Relaxed structures from a DFT study of these cases:
- W on Ga's site with added H near the interface of amorphous Al2O3 on β-Ga2O3(-201)
- W on Ga's site near the interface of amorphous Al2O3 on β-Ga2O3(-201)

They can include metastable forms and reference structures, such as a clean host or a free molecule. Learned potentials proposed many of the starting structures, and made any amorphous part.

A periodic cell (Al48Ga59HO162W, charge -1, net moment 1 μB), relaxed in r2SCAN:
271
Lattice="10.5862 0 0 0.3246 10.5813 0 0 0 25.3893" pbc="T T T"
Al 0.46 9.931 0.035
Ga 5.974 8.682 0.126
Ga 3.687 6.663 0.22
Ga 9.881 2.255 0.347
Ga 7.831 0.142 0.424
Ga 1.697 4.238 0.451
O 3.386 4.86 0.828
O 5.456 6.943 0.795
O 7.605 9.079 1.046
O 0.99 2.672 1.09
O 0.4 5.516 1.071
O 4.77 9.957 1.11
O 9.594 0.47 1.186
O 3.887 1.915 1.242
O 6.214 4.021 1.155
O 8.395 6.138 1.162
O 6.655 1.436 1.268
O 2.619 7.697 1.289
O 10.499 8.494 1.311
O 1.856 10.433 1.319
O 8.827 3.393 1.411
Ga 6.473 5.888 2.025
Ga 4.354 3.767 2.09
Ga 2.09 1.607 2.233
Ga 8.704 8.03 2.185
Ga 3.223 9.281 2.173
Ga 1.052 7.193 2.252
Ga 5.08 0.801 2.424
Ga 7.283 2.906 2.479
Ga 9.399 4.954 2.478
Ga 10.858 10.121 2.634
O 4.954 5.314 3.13
O 2.777 3.217 3.164
O 7.138 7.366 3.158
O 3.33 0.394 3.303
O 5.518 2.539 3.333
O 9.911 6.725 3.256
O 7.679 4.651 3.35
O 2.091 6.034 3.423
O 4.306 8.192 3.413
O 1.506 8.84 3.409
O 0.645 1.085 3.489
O 9.274 9.453 3.452
O 6.474 10.263 3.504
O 8.348 1.774 3.588
O 10.543 3.935 3.562
Ga 3.802 6.503 3.962
Ga 6.005 8.543 4.015
Ga 1.678 4.365 4.077
Ga 7.812 0.112 4.151
Ga 10.028 2.274 4.151
Ga 9.772 6.905 5.133
Ga 3.215 0.546 5.163
Ga 5.398 2.681 5.195
Ga 7.576 4.8 5.203
Ga 1.405 8.972 5.254
O 4.921 0.986 5.701
O 7.103 3.105 5.729
O 9.289 5.224 5.706
O 0.874 7.292 5.728
O 3.094 9.45 5.741
O 4.237 3.872 5.932
O 1.511 4.504 5.934
O 6.421 5.998 5.922
O 3.679 6.627 5.861
O 8.628 8.089 5.931
O 5.885 8.742 5.888
O 7.719 0.293 5.984
O 2.085 1.742 5.967
O 9.907 2.412 5.993
O 10.82 10.193 5.969
Ga 4.869 5.417 6.945
Ga 4.12 8.384 6.948
Ga 0.536 1.153 6.995
Ga 8.138 2.053 7.003
Ga 2.703 3.281 6.988
Ga 10.32 4.167 6.981
Ga 1.92 6.257 6.961
Ga 7.07 7.526 6.952
Ga 9.262 9.616 6.982
Ga 6.282 10.517 6.963
O 9.361 0.802 7.99
O 6.571 1.482 7.978
O 0.954 2.93 8.01
O 8.764 3.598 7.985
O 3.119 5.048 7.989
O 0.363 5.689 7.988
O 5.302 7.162 7.955
O 2.547 7.804 7.951
O 7.494 9.279 7.966
O 4.74 9.934 7.96
O 1.578 0.076 8.215
O 3.745 2.216 8.209
O 5.924 4.338 8.166
O 8.119 6.446 8.162
O 10.307 8.547 8.201
Ga 3.268 0.53 8.785
Ga 5.429 2.674 8.781
Ga 7.604 4.788 8.76
Ga 9.796 6.88 8.783
Ga 1.412 8.979 8.799
Ga 5.199 7.331 9.839
Ga 7.377 9.448 9.837
Ga 9.272 0.935 9.851
Ga 0.858 3.081 9.878
Ga 2.998 5.213 9.875
O 4.707 5.637 10.35
O 6.914 7.752 10.326
O 0.38 1.386 10.402
O 9.085 9.843 10.391
O 2.541 3.537 10.463
O 4.016 8.551 10.524
O 5.886 0.092 10.553
O 3.149 0.723 10.635
O 8.108 2.148 10.557
O 5.331 2.836 10.633
O 10.287 4.291 10.637
O 7.535 4.914 10.607
O 9.664 7.027 10.638
O 1.273 9.098 10.649
O 1.793 6.352 10.652
Ga 6.552 1.579 11.608
Ga 8.734 3.676 11.624
Ga 5.792 4.607 11.602
Ga 2.501 7.899 11.639
Ga 4.661 10.063 11.607
Ga 1.399 0.373 11.692
Ga 3.598 2.483 11.706
Ga 0.244 5.839 11.703
Ga 7.92 6.715 11.658
Ga 10.113 8.784 11.676
O 6.319 6.208 12.49
O 7.037 3.263 12.622
O 8.543 8.24 12.643
O 10.743 10.33 12.626
O 4.761 1.243 12.726
O 2.026 1.954 12.671
O 4.286 4.043 12.692
O 5.74 9.008 12.726
O 2.888 9.723 12.661
O 7.578 0.503 12.814
O 9.807 2.619 12.806
O 9.1 5.444 12.762
O 0.632 7.504 12.786
H 1.12 4.658 12.853
O 3.443 6.979 12.883
Ga 9.278 0.96 13.358
Ga 0.886 3.185 13.443
Ga 5.133 7.371 13.364
Ga 7.384 9.414 13.415
Al 7.034 3.308 14.407
W 4.067 4.995 14.38
Al 2.795 9.689 14.44
Al 4.659 1.207 14.542
Al 9.013 5.505 14.614
Al 0.548 7.578 14.605
O 6.061 4.719 14.677
O 4.459 10.132 14.904
O 6.299 1.792 15.005
O 8.627 3.801 15.039
O 2.369 5.121 15.008
O 10.629 5.963 15.141
O 1.259 0.163 15.171
O 9.088 0.975 15.191
O 0.728 2.863 15.246
O 5.477 7.571 15.162
O 2.145 8.195 15.16
O 7.296 9.561 15.251
O 7.94 6.673 15.391
O 9.967 8.71 15.396
O 3.478 2.098 15.541
Al 6.226 6.071 15.985
Al 7.314 0.667 16.122
Al 1.785 1.616 16.067
Al 5.564 9.085 16.123
Al 9.634 2.693 16.214
Al 10.471 10.292 16.178
O 4.506 5.474 16.327
Al 4.015 3.638 16.41
Al 8.425 8.21 16.391
Al 1.225 5.126 16.457
Al 2.342 8.245 16.956
O 5.622 0.132 17.06
O 0.093 1.312 17.143
O 7.978 2.218 17.095
O 10.413 4.134 17.22
O 3.933 9.029 17.244
O 8.724 10.182 17.249
O 6.963 5.091 17.337
O 6.712 8.054 17.335
O 1.465 6.734 17.352
O 2.559 4.066 17.46
O 1 9.364 17.489
O 2.54 0.955 17.626
O 9.279 7.153 17.724
Al 4.064 0.112 17.917
O 5.058 3.312 17.882
Al 6.995 3.347 18.144
Al 1.025 0.335 18.324
Al 8.164 5.882 18.326
Al 0.297 7.412 18.671
Al 7.811 0.494 18.821
Al 3.744 4.136 18.789
Al 10.189 4.079 18.958
O 8.444 4.232 19.061
Al 6.612 8.247 19.098
O 6.688 1.86 19.241
O 10.714 5.72 19.568
O 2.096 7.885 19.645
O 4.363 0.443 19.668
O 4.155 5.565 19.699
O 7.436 6.756 19.699
O 4.915 8.342 19.727
O 7.545 9.591 19.714
O 9.159 0.631 19.901
O 0.43 2.845 19.9
O 10.288 8.543 19.946
O 1.153 0.126 19.998
O 3.444 2.955 20.072
Al 3.605 7.182 20.133
Al 5.209 2.064 20.25
Al 4.406 9.719 20.803
Al 10.521 1.237 20.922
Al 1.898 3.053 20.861
Al 1.221 9.059 20.872
Al 9.047 9.569 20.87
O 5.803 3.715 20.975
Al 0.318 5.82 21.309
Al 5.022 5.293 21.354
Al 7.971 6.467 21.368
O 1.637 4.648 21.708
O 9.234 5.227 21.845
O 4.084 6.86 21.825
O 2.913 9.411 21.786
O 8.627 8 21.922
O 5.385 1.468 21.971
O 1.549 1.796 21.987
O 0.904 7.319 22.018
O 10.585 10.206 21.953
O 6.404 6.229 22.086
O 5.53 9.313 22.101
O 9.478 2.184 22.249
O 8.133 10.518 22.336
Al 6.149 0.067 22.747
Al 5.6 3.122 22.755
O 4.291 4.407 22.788
Al 5.483 7.635 22.831
Al 8.886 3.722 22.893
Al 9.251 0.624 23.222
Al 2.647 4.751 23.185
O 7.189 3.689 23.491
Al 3.104 9.399 23.568
Al 1.736 1.706 23.703
Al 0.977 7.362 23.749
Al 8.619 8.281 23.666
O 6.914 7.954 24.002
O 3.054 0.519 24.121
O 2.069 3.394 24.168
O 2.189 6.123 24.233
O 9.862 7.033 24.245
O 4.268 8.149 24.208
O 1.527 8.943 24.278
O 0.233 1.016 24.376
O 5.268 2.408 24.41
O 9.751 4.133 24.409
O 9.406 9.713 24.419
O 6.199 10.493 24.509
O 8.256 1.664 24.687
Al 6.816 2.874 25.143
Al 4.491 0.963 25.154
Al 9.582 5.646 25.296

A periodic cell (Al48Ga59HO162W, charge +2, net moment 2 μB), relaxed in r2SCAN:
271
Lattice="10.5862 0 0 0.3246 10.5813 0 0 0 25.3893" pbc="T T T"
Al 0.459 9.909 0.042
Ga 3.688 6.645 0.228
Ga 5.979 8.669 0.154
Ga 7.825 0.131 0.442
Ga 9.884 2.231 0.371
Ga 1.697 4.218 0.468
O 3.388 4.845 0.814
O 5.459 6.928 0.791
O 7.613 9.061 1.05
O 0.991 2.65 1.093
O 0.409 5.503 1.07
O 4.769 9.944 1.108
O 9.591 0.453 1.189
O 3.888 1.902 1.249
O 6.212 4.01 1.164
O 8.404 6.128 1.154
O 6.659 1.427 1.268
O 2.617 7.686 1.275
O 10.497 8.477 1.302
O 1.854 10.417 1.311
O 8.817 3.376 1.401
Ga 6.471 5.87 2.022
Ga 4.353 3.754 2.087
Ga 2.093 1.588 2.237
Ga 1.052 7.175 2.237
Ga 8.708 8.007 2.188
Ga 3.22 9.264 2.168
Ga 5.079 0.785 2.429
Ga 7.282 2.891 2.486
Ga 9.397 4.938 2.467
Ga 10.859 10.102 2.634
O 4.954 5.296 3.127
O 2.776 3.205 3.157
O 7.139 7.342 3.156
O 3.331 0.373 3.297
O 5.522 2.515 3.334
O 9.914 6.705 3.251
O 7.685 4.629 3.351
O 2.088 6.026 3.42
O 4.303 8.18 3.41
O 1.51 8.821 3.397
O 0.646 1.064 3.49
O 9.28 9.429 3.457
O 6.471 10.245 3.507
O 8.341 1.758 3.596
O 10.536 3.924 3.562
Ga 3.801 6.488 3.943
Ga 6.005 8.522 4.001
Ga 7.814 0.089 4.14
Ga 10.027 2.259 4.133
Ga 1.674 4.354 4.058
Ga 3.224 0.517 5.148
Ga 9.781 6.881 5.117
Ga 5.414 2.641 5.186
Ga 7.593 4.765 5.195
Ga 1.411 8.95 5.232
O 4.922 0.958 5.72
O 9.292 5.21 5.729
O 0.872 7.28 5.739
O 3.091 9.433 5.75
O 7.105 3.084 5.757
O 2.095 1.724 5.94
O 4.262 3.839 5.923
O 1.521 4.491 5.924
O 6.443 5.959 5.931
O 3.695 6.604 5.853
O 8.632 8.053 5.93
O 5.888 8.703 5.886
O 7.716 0.256 5.983
O 9.901 2.394 5.984
O 10.824 10.164 5.966
Ga 0.534 1.143 6.946
Ga 2.717 3.251 6.939
Ga 4.891 5.379 6.909
Ga 1.933 6.233 6.933
Ga 7.084 7.487 6.932
Ga 4.134 8.345 6.918
Ga 8.147 2.023 6.995
Ga 10.329 4.147 6.968
Ga 9.256 9.589 6.952
Ga 6.29 10.473 6.951
O 2.561 7.777 7.945
O 9.356 0.778 7.986
O 6.596 1.429 8
O 0.962 2.908 7.975
O 8.783 3.561 8.018
O 3.154 5.016 7.951
O 0.39 5.656 8.006
O 5.315 7.115 7.958
O 7.487 9.222 7.973
O 4.755 9.883 7.965
O 1.574 0.095 8.183
O 3.754 2.205 8.202
O 5.924 4.329 8.213
O 8.108 6.431 8.209
O 10.281 8.533 8.194
Ga 3.279 0.506 8.711
Ga 5.451 2.637 8.744
Ga 1.399 8.988 8.68
Ga 7.621 4.758 8.765
Ga 9.809 6.854 8.754
Ga 9.239 0.919 9.83
Ga 0.842 3.038 9.817
Ga 3.058 5.126 9.792
Ga 5.241 7.249 9.808
Ga 7.378 9.37 9.823
O 0.34 1.373 10.412
O 2.529 3.479 10.416
O 4.724 5.592 10.442
O 6.911 7.693 10.436
O 9.062 9.825 10.401
O 4.087 8.475 10.547
O 1.283 9.133 10.542
O 5.904 0.003 10.591
O 3.155 0.646 10.582
O 8.103 2.119 10.642
O 5.351 2.765 10.621
O 1.917 6.3 10.617
O 9.712 6.99 10.635
O 10.294 4.216 10.668
O 7.543 4.893 10.653
Ga 2.51 7.933 11.466
Ga 1.385 0.283 11.599
Ga 6.541 1.514 11.617
Ga 3.579 2.341 11.561
Ga 5.829 4.514 11.601
Ga 0.321 5.764 11.621
Ga 10.109 8.766 11.613
Ga 4.681 9.999 11.603
Ga 8.731 3.648 11.662
Ga 7.958 6.646 11.697
O 0.818 7.52 12.541
O 2.034 1.825 12.628
O 4.202 3.912 12.593
O 2.89 9.622 12.614
O 10.745 10.28 12.616
O 4.741 1.146 12.684
O 6.954 3.291 12.708
O 6.371 6.059 12.708
O 8.601 8.181 12.681
O 7.574 0.468 12.843
O 9.164 5.425 12.768
O 3.598 6.972 12.83
O 5.766 8.979 12.823
O 9.753 2.593 12.897
O 1.3 4.745 12.968
Ga 9.274 0.891 13.371
Ga 0.873 3 13.369
W 3.148 5.231 13.411
Ga 7.451 9.379 13.427
Ga 5.301 7.358 13.455
H 1.128 7.704 13.473
Al 2.648 9.612 14.411
Al 4.614 1.106 14.484
Al 6.839 3.336 14.497
Al 9.085 5.509 14.58
O 6.231 1.722 14.949
O 1.944 8.083 14.853
O 4.334 10.058 14.932
O 1.224 0.22 15.143
O 8.48 3.874 15.056
O 9.05 0.985 15.21
O 5.577 4.482 15.174
O 2.795 4.895 15.247
O 3.503 2.233 15.342
O 0.831 3.002 15.256
O 10.704 5.839 15.29
O 7.928 6.66 15.319
O 5.275 7.359 15.318
O 7.221 9.484 15.274
Al 0.592 7.489 15.743
O 9.908 8.719 15.701
Al 6.351 6.019 15.886
Al 1.847 1.638 15.991
Al 7.182 0.681 16.148
Al 4.047 3.789 16.118
Al 9.45 2.691 16.238
Al 1.182 4.585 16.229
Al 5.42 9.063 16.198
Al 10.434 10.394 16.282
Al 8.276 8.327 16.46
O 5.526 0.181 17.004
O 7.815 2.291 17.016
O 10.59 1.46 17.114
O 10.317 4.06 17.22
O 8.597 10.274 17.302
O 2.541 4.14 17.423
O 6.751 5.219 17.401
O 1.226 7.155 17.389
O 6.634 8.137 17.383
O 3.884 9.138 17.385
O 2.538 1.159 17.603
O 1.021 9.705 17.566
O 4.985 3.448 17.684
O 9.082 7.115 17.726
Al 2.299 8.53 17.84
Al 4.037 0.252 17.95
Al 6.854 3.357 18.108
Al 0.967 0.692 18.397
Al 7.999 5.87 18.401
Al 3.707 4.104 18.737
Al 10.546 7.321 18.717
Al 7.759 0.516 18.893
Al 10.103 4.049 18.954
O 8.342 4.214 19
O 6.572 1.873 19.184
Al 6.599 8.279 19.164
O 10.632 5.705 19.566
O 2.288 8.06 19.578
O 4.332 0.453 19.698
O 4.121 5.547 19.669
O 0.446 2.822 19.829
O 7.404 6.783 19.771
O 4.939 8.341 19.782
O 7.545 9.609 19.766
O 9.156 0.681 19.898
O 10.31 8.56 19.928
O 1.167 0.195 20.012
O 3.435 2.931 20.021
Al 3.673 7.168 20.194
Al 5.174 2.057 20.319
Al 4.4 9.726 20.843
Al 1.899 3.049 20.853
Al 1.228 9.133 20.898
Al 9.037 9.588 20.928
Al 10.505 1.253 20.982
O 5.793 3.694 20.971
Al 0.293 5.799 21.332
Al 5.012 5.256 21.379
Al 7.95 6.471 21.444
O 1.625 4.64 21.679
O 9.214 5.212 21.838
O 2.903 9.414 21.804
O 4.078 6.819 21.854
O 8.642 8.006 21.94
O 10.578 10.201 21.941
O 5.376 1.448 21.998
O 1.529 1.817 21.994
O 0.933 7.321 21.952
O 6.382 6.2 22.127
O 5.53 9.3 22.122
O 9.47 2.187 22.25
O 8.134 10.542 22.331
Al 6.152 0.05 22.78
Al 5.592 3.101 22.796
O 4.258 4.353 22.767
Al 8.872 3.712 22.924
Al 5.48 7.623 22.877
Al 2.627 4.734 23.189
Al 9.231 0.639 23.27
O 7.177 3.68 23.5
Al 3.106 9.399 23.6
Al 1.731 1.702 23.721
Al 0.993 7.36 23.712
Al 8.628 8.263 23.704
O 6.922 7.943 24.011
O 3.056 0.52 24.121
O 2.047 3.39 24.171
O 2.189 6.124 24.2
O 9.883 7.014 24.213
O 4.264 8.139 24.213
O 1.516 8.939 24.256
O 0.225 1.004 24.371
O 5.271 2.392 24.43
O 9.755 4.135 24.404
O 9.405 9.705 24.416
O 6.208 10.478 24.528
O 8.26 1.65 24.682
Al 4.492 0.948 25.173
Al 6.82 2.862 25.17
Al 9.599 5.643 25.294

A periodic cell (Al48Ga59HO162W, charge +2), relaxed in r2SCAN:
271
Lattice="10.5862 0 0 0.3246 10.5813 0 0 0 25.3893" pbc="T T T"
Al 0.455 9.932 0.032
Ga 5.97 8.677 0.132
Ga 3.681 6.653 0.218
Ga 7.825 0.141 0.422
Ga 9.879 2.252 0.351
Ga 1.69 4.23 0.452
O 3.378 4.853 0.827
O 5.446 6.94 0.795
O 7.601 9.075 1.046
O 0.983 2.669 1.099
O 0.397 5.511 1.077
O 4.764 9.947 1.105
O 9.587 0.467 1.186
O 3.882 1.908 1.241
O 6.21 4.015 1.157
O 8.389 6.132 1.164
O 6.65 1.43 1.265
O 2.612 7.687 1.284
O 10.488 8.488 1.308
O 1.848 10.427 1.315
O 8.824 3.382 1.418
Ga 6.464 5.879 2.015
Ga 4.346 3.757 2.083
Ga 2.083 1.596 2.229
Ga 1.042 7.18 2.234
Ga 8.696 8.019 2.18
Ga 3.215 9.271 2.156
Ga 5.074 0.789 2.41
Ga 7.276 2.896 2.472
Ga 9.392 4.942 2.471
Ga 10.847 10.109 2.626
O 4.949 5.301 3.134
O 2.775 3.202 3.173
O 7.131 7.352 3.161
O 3.324 0.379 3.295
O 5.512 2.522 3.333
O 9.903 6.712 3.256
O 7.676 4.634 3.355
O 2.072 6.034 3.437
O 4.285 8.191 3.425
O 1.495 8.826 3.402
O 0.639 1.068 3.497
O 9.269 9.437 3.462
O 6.454 10.259 3.516
O 8.325 1.771 3.607
O 10.525 3.937 3.585
Ga 3.79 6.493 3.938
Ga 5.993 8.532 3.993
Ga 7.801 0.098 4.135
Ga 10.016 2.263 4.128
Ga 1.668 4.355 4.06
Ga 3.206 0.52 5.14
Ga 9.768 6.887 5.114
Ga 5.392 2.649 5.179
Ga 7.577 4.77 5.191
Ga 1.392 8.955 5.229
O 4.896 0.97 5.735
O 9.272 5.223 5.748
O 7.079 3.095 5.77
O 0.852 7.291 5.763
O 3.066 9.443 5.772
O 4.242 3.839 5.95
O 1.509 4.495 5.937
O 6.425 5.96 5.938
O 3.673 6.607 5.864
O 8.623 8.057 5.942
O 5.871 8.712 5.887
O 7.698 0.265 5.984
O 2.083 1.716 5.964
O 9.886 2.396 5.986
O 10.81 10.166 5.979
Ga 4.872 5.384 6.918
Ga 1.919 6.234 6.94
Ga 7.065 7.495 6.924
Ga 4.114 8.345 6.916
Ga 6.271 10.479 6.947
Ga 0.516 1.141 6.952
Ga 8.128 2.026 6.987
Ga 2.697 3.25 6.955
Ga 10.315 4.147 6.964
Ga 9.24 9.597 6.955
O 9.334 0.784 7.99
O 6.577 1.433 8.014
O 0.941 2.907 7.98
O 8.772 3.56 8.023
O 3.124 5.028 7.991
O 0.381 5.656 8.032
O 5.293 7.124 7.953
O 2.549 7.767 7.985
O 7.471 9.233 7.974
O 4.744 9.874 7.984
O 1.546 0.09 8.218
O 3.731 2.204 8.226
O 5.903 4.334 8.221
O 8.082 6.439 8.211
O 10.264 8.547 8.217
Ga 3.261 0.499 8.711
Ga 5.43 2.644 8.748
Ga 9.782 6.861 8.736
Ga 1.385 8.979 8.709
Ga 7.606 4.758 8.752
Ga 9.205 0.932 9.829
Ga 0.806 3.046 9.817
Ga 3.03 5.138 9.835
Ga 5.205 7.269 9.795
Ga 7.355 9.39 9.818
O 0.311 1.376 10.41
O 2.499 3.472 10.41
O 4.711 5.611 10.426
O 6.875 7.714 10.418
O 9.036 9.84 10.411
O 5.876 0.016 10.605
O 3.139 0.617 10.596
O 8.06 2.13 10.639
O 5.305 2.8 10.639
O 7.532 4.896 10.641
O 9.69 6.999 10.625
O 4.04 8.439 10.607
O 1.264 9.089 10.594
O 10.271 4.238 10.659
O 1.937 6.258 10.87
Ga 1.353 0.265 11.581
Ga 6.501 1.544 11.631
Ga 3.542 2.344 11.551
Ga 8.712 3.65 11.646
Ga 5.802 4.544 11.595
Ga 7.942 6.658 11.649
Ga 2.479 7.948 11.597
Ga 10.066 8.777 11.636
Ga 4.676 9.98 11.598
Ga 0.228 5.782 11.665
O 4.046 4.092 12.542
O 2.038 1.748 12.623
O 10.717 10.307 12.614
O 4.735 1.229 12.694
O 6.913 3.32 12.726
O 6.433 6.038 12.682
O 8.527 8.191 12.651
O 2.884 9.573 12.652
O 7.521 0.484 12.846
O 9.187 5.42 12.765
O 0.601 7.611 12.773
O 5.732 8.962 12.832
O 9.719 2.573 12.861
O 1.341 4.494 12.911
O 3.72 6.861 12.933
H 1.803 6.419 13.292
Ga 9.217 0.891 13.363
Ga 7.414 9.394 13.431
Ga 0.831 2.802 13.46
W 2.934 5.266 13.48
Ga 5.416 7.305 13.489
Al 2.785 9.742 14.431
Al 4.663 1.214 14.501
Al 6.899 3.381 14.533
Al 9.14 5.49 14.592
Al 0.533 7.665 14.61
O 4.445 10.161 14.919
O 6.284 1.77 14.999
O 1.302 0.291 15.116
O 8.554 3.873 15.067
O 0.204 5.957 15.134
O 9.086 0.996 15.2
O 5.67 4.529 15.223
O 3.041 5.138 15.24
O 2.151 8.241 15.159
O 3.527 2.347 15.334
O 0.768 2.971 15.276
O 8.018 6.672 15.312
O 5.356 7.369 15.323
O 7.26 9.499 15.267
O 9.968 8.765 15.417
Al 1.853 1.72 16.049
Al 6.457 6.083 15.975
Al 7.277 0.688 16.146
Al 9.607 2.724 16.245
Al 4.164 3.829 16.167
Al 5.555 9.066 16.177
Al 10.467 10.366 16.211
Al 8.453 8.303 16.465
Al 1.2 5.168 16.597
Al 2.319 8.327 16.989
O 5.622 0.136 17.057
O 0.103 1.389 17.132
O 7.949 2.278 17.063
O 3.937 9.053 17.243
O 8.71 10.211 17.249
O 10.411 4.166 17.257
O 6.739 8.069 17.347
O 2.656 4.212 17.352
O 6.934 5.228 17.421
O 1.471 6.792 17.357
O 1.032 9.49 17.445
O 2.602 1.049 17.561
O 5.08 3.502 17.71
O 9.301 7.176 17.72
Al 4.081 0.134 17.94
Al 6.973 3.389 18.149
Al 1.062 0.446 18.319
Al 8.201 5.931 18.408
Al 3.765 4.125 18.739
Al 0.309 7.416 18.742
Al 7.784 0.513 18.865
Al 10.163 4.074 19.007
O 8.422 4.238 19.049
Al 6.604 8.257 19.138
O 6.614 1.886 19.176
O 4.137 5.57 19.649
O 10.685 5.728 19.577
O 2.075 7.899 19.607
O 4.352 0.44 19.677
O 7.463 6.799 19.745
O 4.894 8.346 19.706
O 7.533 9.614 19.722
O 9.151 0.678 19.896
O 0.459 2.845 19.874
O 10.28 8.582 19.941
O 1.168 0.155 19.976
O 3.444 2.931 19.985
Al 3.582 7.182 20.128
Al 5.194 2.056 20.286
Al 4.401 9.712 20.817
Al 10.525 1.252 20.936
Al 1.924 3.055 20.854
O 5.783 3.712 20.944
Al 1.216 9.093 20.881
Al 9.043 9.59 20.903
Al 5.01 5.293 21.343
Al 0.314 5.814 21.337
Al 7.971 6.485 21.425
O 1.647 4.648 21.687
O 9.23 5.226 21.845
O 4.076 6.854 21.8
O 2.905 9.405 21.777
O 8.634 8.022 21.945
O 10.591 10.224 21.938
O 5.381 1.464 21.977
O 1.566 1.801 21.974
O 0.902 7.325 22.004
O 6.389 6.222 22.089
O 5.542 9.303 22.088
O 9.491 2.199 22.242
O 8.135 10.552 22.318
Al 6.151 0.061 22.755
Al 5.594 3.124 22.765
O 4.274 4.391 22.757
Al 5.474 7.631 22.841
Al 8.883 3.72 22.909
Al 9.245 0.643 23.234
Al 2.64 4.746 23.188
O 7.181 3.691 23.482
Al 3.096 9.397 23.573
Al 1.734 1.705 23.701
Al 0.976 7.364 23.745
Al 8.618 8.275 23.699
O 6.909 7.948 24.004
O 3.051 0.517 24.11
O 2.057 3.393 24.165
O 2.187 6.123 24.221
O 9.863 7.027 24.243
O 4.259 8.142 24.195
O 1.517 8.946 24.269
O 0.228 1.019 24.37
O 5.262 2.409 24.409
O 9.748 4.132 24.415
O 9.399 9.72 24.412
O 6.198 10.489 24.508
O 8.254 1.667 24.68
Al 4.486 0.962 25.148
Al 6.811 2.873 25.143
Al 9.58 5.644 25.3
